Compound	Case	Functional	Remark	Result
clean Cu(111) surface	one impact of a neutral 75 eV Ar atom, θ_i = 0° from the normal, aim point 0.1 Å off the topmost Cu, impact parameter b = 0.10 Å (top Cu) and 1.36 Å (Cu, 2.1 Å deep), T_slab = 0 K	r2SCAN molecular dynamics	not checked against measurements; the pseudopotentials make the closest collision's repulsion too high; one trajectory, not a mean	kinetic energy of the reflected argon atom 7.16 eV; E_f/E_i of the scattered Ar 9.5 %; Ar reflection angle (from the surface normal) 23 °; angle between the incident and final velocities of the scattered Ar 157 °
Si(100)-2×1 fully covered by Cl-Si-Si-Cl dimers	one impact of a neutral 15 eV Ar atom, incident along the normal, aimed at a point 0.1 Å from the highest Si atom, on a line that passes 0.75 Å from Cl 1.9 Å above the top and 0.10 Å from Si at the top, slab at 0 K	r2SCAN molecular dynamics	not checked against measurements; one trajectory, not a mean	kinetic energy of the reflected argon atom 0.13 eV; E_f/E_i of the scattered Ar 0.9 %; Ar reflection angle (from the surface normal) 11 °; angle between the incident and final velocities of the scattered Ar 169 °
fluorinated monoclinic HfO2(-111), with 18.3 F per nm²	one impact of a neutral 15 eV Ar atom, incident along the normal, aimed at a point 0.1 Å from the highest atom, which is F, on a line that passes 0.08 Å from F 1.8 Å above the top and 0.69 Å from Hf at the top, slab at 0 K	r2SCAN molecular dynamics	not checked against measurements; the total energy wasn't well conserved; one trajectory, not a mean	kinetic energy of the reflected argon atom 0.50 eV; E_f/E_i of the scattered Ar 3.4 %